- GaInMn$_2$O$_6$ (space group R3), V$_{\mathrm{In}}^{×}$, simulation box of 40 atoms: DFT (PBEsol) (remark: doubtful) calculated widest gap near the Fermi level 0.206 eV
- Ruddlesden-Popper Ba$_2$O$_4$Zr (space group I4/mmm), W$_{\mathrm{Zr}}$, site fraction 1/5: DFT (LDA) (remark: doubtful: the moment doesn't fit the electron count, so bands are partly filled on this k-mesh) calculated widest gap near the Fermi level 2.265 eV, calculated gap between filled and empty levels 0.000 eV
- Al$_5$Ga$_2$InN$_8$ (space group P$\bar{4}$m2): MGGAC calculated widest gap near the Fermi level 3.333 eV, calculated gap between filled and empty levels 3.333 eV
- Al$_5$As$_6$Ga$_3$P$_2$ (space group R3m), H$_{\mathrm{i}}^{×}$, simulation box of 48 atoms: PBEsol+D3 calculated widest gap near the Fermi level 0.802 eV, calculated gap between filled and empty levels 0.000 eV